Simulation summary

Q: What does r2SCAN give for S substituting for C at the Si core of a 30° Shockley partial in cubic C1 Si1 in F4̄3m (Burgers vector 1/6⟨112⟩, line along ⟨110⟩, glide plane (111), core structure: glide set, with its core atoms paired along the line, one defect per 12.3 Å of line)?
A: The nearest-neighbour distance of S in the bulk, charge state +2 is 2.18 Å and the Löwdin atomic charge on S in the bulk (q = +2) is 0.02 e.